rVV10 run on hexagonal FeBN2 (space group #187) finished: lowest q = 0 optical phonon frequency ν_opt (minus sign if imaginary) = -428.9 cm^-1
CHGNet 0.3.0 (machine-learned potential) run on cubic Sr3AsBi (space group #221) finished: B0 = 27 GPa
DFT (PBE) run on tetragonal LiAgPbN2 (space group #115) finished: lowest q = 0 optical phonon frequency ν_opt (minus sign if imaginary) = 23.23 cm^-1
DFT (LDA) run on hexagonal hafnium monosulfide (HfS) (space group #186) finished: volume = 19.4 Å3/atom